Calculated properties

Compound & Space group & System & Method & Result \\
\hline
Al$_3$B$_4$N$_6$As & R3m & (0001) biaxial strain, ε = +0.8% & PET-MAD-S 1.6 (machine-learned potential) & ΔE vs. the undeformed cell 1.864 meV/atom; mean in-plane stress σ$_∥$ (positive = tensile) 4.083 GPa \\
tetragonal potassium niobium oxide & - & sheared by +1.8% between the [110] and [001] axes & GGA-PBEsol & ΔE vs. the undeformed cell 0.237 meV/atom; τ$_{shear}$ 1.313 GPa \\